crystal, case, theory, remark, result
a-In–Ga–Zn–O with cation ratio In:Ga:Zn = 3:1:1, "O atom (bonded to 1 In and 2 Ga; 3.04 Å from the defect) at an O vacancy holding two H (charge 0; as two H on metals; the missing O was bonded to 1 In and 2 Ga; nearest metals Ga at 2.0 Å, Ga at 2.2 Å, In at 2.7 Å, In at 3.4 Å and In at 3.6 Å)", LAK on r2SCAN geometries, such values missed their lab check; a learned potential made the glass, ¹⁷O quadrupolar coupling constant C_Q 5.20 MHz
amorphous InZnO_x (In/Zn = 1/5), "O atom (bonded to 1 In and 3 Zn; 3.80 Å from the defect) at an O vacancy (charge 0; the missing O was bonded to 2 In and 2 Zn; nearest metals In at 1.7 Å, Zn at 1.9 Å, Zn at 2.1 Å, In at 2.9 Å and Zn at 3.2 Å)", r²SCAN, such values missed their lab check; a learned potential made the glass; it may ionize in a larger cell, ¹⁷O quadrupolar coupling constant C_Q 2.62 MHz; asymmetry parameter of the nuclear quadrupole interaction 0.75
amorphous In-Zn oxide (In:Zn = 1:1), "O atom (bonded to 2 In and 2 Zn; 3.20 Å from the defect) at an O vacancy (charge 0; the missing O was bonded to 2 In and 2 Zn; nearest metals In at 1.4 Å, Zn at 1.7 Å, In at 2.6 Å, Zn at 2.7 Å and Zn at 3.0 Å)", HSE06 on r2SCAN geometries, such values missed their lab check; a learned potential made the glass; it may ionize in a larger cell, ¹⁷O quadrupolar coupling constant C_Q -2.69 MHz
amorphous InGaO_x (In/Ga = 1/2), "O atom (bonded to 1 In and 2 Ga at 1.84 to 2.14 Å), defect-free, quenched sample 6", r²SCAN, such values missed their lab check; a learned potential made the glass, ¹⁷O quadrupolar coupling constant C_Q 6.60 MHz; asymmetry parameter of the nuclear quadrupole interaction 0.52
amorphous InGaO_x (In/Ga = 2/1), "O atom (bonded to 2 In and 1 Ga; 3.24 Å from the defect) at an O vacancy (charge +2; the missing O was bonded to 2 In and 1 Ga; nearest metals In at 2.0 Å, In at 2.1 Å, Ga at 2.4 Å, In at 2.9 Å and Ga at 3.4 Å)", HSE06 on r2SCAN geometries, such values missed their lab check; a learned potential made the glass; includes a lasting rearrangement of the glass, ¹⁷O quadrupolar coupling constant C_Q 5.43 MHz
amorphous In-Ga-Zn oxide (In:Ga:Zn = 1:4:1), "O atom (bonded to 1 In, 2 Ga and 1 Zn; 3.83 Å from the defect) at an O vacancy holding two H (charge +2; as one H on metal and a hydroxyl; the missing O was bonded to 1 In, 1 Ga and 1 Zn; nearest metals Ga at 2.1 Å, Zn at 2.2 Å, In at 2.7 Å, Ga at 2.8 Å and Zn at 3.1 Å)", LAK on r2SCAN geometries, such values missed their lab check; a learned potential made the glass, ¹⁷O quadrupolar coupling constant C_Q 2.49 MHz
a-In–Ga–Zn–O with cation ratio In:Ga:Zn = 5:1:3, "O atom (bonded to 2 In and 1 Ga at 1.87 to 2.13 Å), defect-free, quenched sample 5", r²SCAN, such values missed their lab check; a learned potential made the glass, ¹⁷O quadrupolar coupling constant C_Q 4.71 MHz; asymmetry parameter of the nuclear quadrupole interaction 0.36
amorphous InGaO_x (In/Ga = 1/1), "O atom (bonded to 2 In and 1 Ga; 3.88 Å from the defect) at interstitial H (charge +1; as a hydroxyl; nearest metals In at 2.5 Å, Ga at 2.7 Å, In at 2.7 Å, In at 2.8 Å and Ga at 2.9 Å)", LAK on r2SCAN geometries, such values missed their lab check; a learned potential made the glass, ¹⁷O quadrupolar coupling constant C_Q 4.12 MHz
amorphous InGaO_x (In/Ga = 1/5), "O atom (bonded to 1 In and 2 Ga; 2.92 Å from the defect) at an O vacancy holding one H (charge -1; as H on metal; the missing O was bonded to 1 In and 2 Ga; nearest metals In at 1.9 Å, Ga at 2.0 Å, Ga at 2.8 Å, Ga at 3.5 Å and Ga at 3.6 Å)", r²SCAN, "such values missed their lab check; a learned potential made the glass; it may ionize in a larger cell; metals trap two of the electrons, and in HSE06 such forms are almost never as stable as charge +1", ¹⁷O quadrupolar coupling constant C_Q 4.91 MHz; asymmetry parameter of the nuclear quadrupole interaction 0.68
a-In–Ga–Zn–O with cation ratio In:Ga:Zn = 4:1:1, "O atom (bonded to 2 In and 1 Ga at 1.86 to 2.17 Å), defect-free, quenched sample 7", r²SCAN, such values missed their lab check; a learned potential made the glass, ¹⁷O quadrupolar coupling constant C_Q 5.73 MHz; asymmetry parameter of the nuclear quadrupole interaction 0.20
amorphous In2O3, "O atom (bonded to 3 In; 2.18 Å from the defect) at interstitial H (charge -1; as a hydroxyl; nearest metals In at 2.6 Å, In at 2.7 Å, In at 2.7 Å, In at 2.9 Å and In at 3.5 Å)", LAK on r2SCAN geometries, "such values missed their lab check; a learned potential made the glass; it may ionize in a larger cell; metals trap two of the electrons, and in HSE06 such forms are almost never as stable as charge +1; includes a lasting rearrangement of the glass", ¹⁷O quadrupolar coupling constant C_Q 4.09 MHz
amorphous GaZnO_x (Ga/Zn = 5/1), "O atom (bonded to 3 Ga and 1 Zn; to 2 Ga and 1 Zn without the defect; 2.71 Å from the defect) at an O vacancy (charge 0; the missing O was bonded to 3 Ga; nearest metals Ga at 1.6 Å, Ga at 1.6 Å, Ga at 2.9 Å, Zn at 3.7 Å and Ga at 3.7 Å)", LAK on r2SCAN geometries, such values missed their lab check; a learned potential made the glass, ¹⁷O quadrupolar coupling constant C_Q -2.70 MHz
a-In–Ga–Zn–O with cation ratio In:Ga:Zn = 1:2:1, "O atom (bonded to 2 Ga and 1 Zn; 3.28 Å from the defect) at an O vacancy with one H 3.3 Å away (charge -1; as H on metal; the missing O was bonded to 2 Ga and 1 Zn; the metals nearest to the vacant site are In at 1.5 Å, Ga at 1.8 Å, Zn at 2.1 Å, In at 3.2 Å and Ga at 3.3 Å)", r²SCAN, "such values missed their lab check; a learned potential made the glass; metals trap two of the electrons, and in HSE06 such forms are almost never as stable as charge +1", ¹⁷O quadrupolar coupling constant C_Q 5.66 MHz; asymmetry parameter of the nuclear quadrupole interaction 0.57
a-In–Ga–Zn–O with cation ratio In:Ga:Zn = 2:1:2, "O atom (bonded to 2 Ga and 1 Zn; 3.27 Å from the defect) at interstitial H (charge +1; as a hydroxyl; nearest metals In at 2.6 Å, Zn at 2.7 Å, In at 2.7 Å, Ga at 2.7 Å and In at 3.0 Å)", r²SCAN, such values missed their lab check; a learned potential made the glass, ¹⁷O quadrupolar coupling constant C_Q 5.43 MHz; asymmetry parameter of the nuclear quadrupole interaction 0.24
amorphous GaZnO_x (Ga/Zn = 1/5), "O atom (bonded to 1 Ga and 3 Zn; 3.93 Å from the defect) at interstitial H (charge -1; as a hydroxyl; nearest metals Zn at 2.3 Å, Zn at 2.3 Å, Zn at 2.4 Å, Zn at 2.4 Å and Zn at 2.5 Å)", LAK on r2SCAN geometries, "such values missed their lab check; a learned potential made the glass; it may ionize in a larger cell; metals trap two of the electrons, and in HSE06 such forms are almost never as stable as charge +1; includes a lasting rearrangement of the glass", ¹⁷O quadrupolar coupling constant C_Q -2.49 MHz
amorphous GaZnO_x (Ga/Zn = 1/1), "O atom (bonded to 2 Ga and 1 Zn; to 2 Ga and 2 Zn without the defect; 2.38 Å from the defect) at interstitial H (charge +1; as a hydroxyl; nearest metals Zn at 2.3 Å, Ga at 2.3 Å, Zn at 2.4 Å, Ga at 2.6 Å and Ga at 2.6 Å)", HSE06 on r2SCAN geometries, such values missed their lab check; a learned potential made the glass, ¹⁷O quadrupolar coupling constant C_Q 3.68 MHz
amorphous InZnO_x (In/Zn = 5/1), "O atom (bonded to 4 In at 2.09 to 2.28 Å) (the higher in coupling of 2 such), defect-free, quenched sample 5", HSE06 on r2SCAN geometries, such values missed their lab check; a learned potential made the glass, ¹⁷O quadrupolar coupling constant C_Q 2.46 MHz
amorphous GaZnO_x (Ga/Zn = 1/2), "O atom (bonded to 3 Ga; 2.34 Å from the defect) at an O vacancy holding one H (charge +1; as H on metal; the missing O was bonded to 2 Ga and 1 Zn; nearest metals Ga at 2.1 Å, Zn at 2.3 Å, Ga at 2.4 Å, Ga at 3.0 Å and Zn at 3.2 Å)", r²SCAN, such values missed their lab check; a learned potential made the glass; includes a lasting rearrangement of the glass, ¹⁷O quadrupolar coupling constant C_Q 5.56 MHz; asymmetry parameter of the nuclear quadrupole interaction 0.01
amorphous InZnO_x (In/Zn = 1/2), "O atom (neighbours Zn at 1.96 Å (which has 4 O), Zn at 1.98 Å (4 O), In at 2.14 Å (5 O), In at 2.46 Å (5 O); 3.73 Å from the defect) at an O vacancy (charge +2; the missing O was bonded to 5 Zn; nearest metals Zn at 2.0 Å, Zn at 2.1 Å, Zn at 2.1 Å, Zn at 2.5 Å and Zn at 2.5 Å)", LAK on r2SCAN geometries, such values missed their lab check; a learned potential made the glass; includes a lasting rearrangement of the glass, ¹⁷O quadrupolar coupling constant C_Q -1.28 MHz; asymmetry parameter of the nuclear quadrupole interaction 0.73
amorphous InZnO_x (In/Zn = 2/1), "O atom (bonded to 3 In and 1 Zn; 3.41 Å from the defect) at interstitial H (charge -1; as a hydroxyl; nearest metals In at 2.4 Å, In at 2.6 Å, Zn at 2.7 Å, Zn at 2.7 Å and In at 2.8 Å)", LAK on r2SCAN geometries, "such values missed their lab check; a learned potential made the glass; it may ionize in a larger cell; metals trap two of the electrons, and in HSE06 such forms are almost never as stable as charge +1", ¹⁷O quadrupolar coupling constant C_Q -1.38 MHz
amorphous InZnO_x (In/Zn = 1/3), "O atom (bonded to 2 In and 2 Zn; 3.28 Å from the defect) at an O vacancy holding two H (charge 0; as two H on metals; the missing O was bonded to 3 In and 1 Zn; nearest metals In at 1.7 Å, Zn at 2.3 Å, In at 2.4 Å, In at 2.7 Å and In at 3.6 Å)", HSE06 on r2SCAN geometries, such values missed their lab check; a learned potential made the glass, ¹⁷O quadrupolar coupling constant C_Q 2.37 MHz
amorphous GaZnO_x (Ga/Zn = 2/1), "O atom (of a hydroxyl; neighbours Ga at 1.86 Å (which has 5 O), Ga at 1.93 Å (5 O); H at 0.994 Å; 0.99 Å from the defect) at interstitial H (charge -1; as a hydroxyl; nearest metals Ga at 2.4 Å, Ga at 2.4 Å, Ga at 2.7 Å, Zn at 2.8 Å and Ga at 3.1 Å)", HSE06 on r2SCAN geometries, such values missed their lab check; a learned potential made the glass; metals trap two of the electrons; includes a lasting rearrangement of the glass, ¹⁷O quadrupolar coupling constant C_Q 6.08 MHz; asymmetry parameter of the nuclear quadrupole interaction 0.73
a-In–Ga–Zn–O with cation ratio In:Ga:Zn = 1:3:6, "O atom (bonded to 2 Ga and 2 Zn; 3.18 Å from the defect) at an O vacancy holding two H (charge +2; as one H on metal and a hydroxyl; the missing O was bonded to 2 Ga and 1 Zn; nearest metals Ga at 1.8 Å, Ga at 1.9 Å, Zn at 2.6 Å, Zn at 3.2 Å and Ga at 3.4 Å)", r²SCAN, such values missed their lab check; a learned potential made the glass, ¹⁷O quadrupolar coupling constant C_Q 2.34 MHz; asymmetry parameter of the nuclear quadrupole interaction 0.51
amorphous InGaZnO4, "O atom (bonded to 2 Ga and 1 Zn; 3.71 Å from the defect) at interstitial H (charge -1; as H on metal; nearest metals Zn at 1.6 Å, In at 1.9 Å, Zn at 2.5 Å, Ga at 3.5 Å and Ga at 3.5 Å)", r²SCAN, such values missed their lab check; a learned potential made the glass; usually not the lowest form at this charge, ¹⁷O quadrupolar coupling constant C_Q -4.40 MHz; asymmetry parameter of the nuclear quadrupole interaction 0.83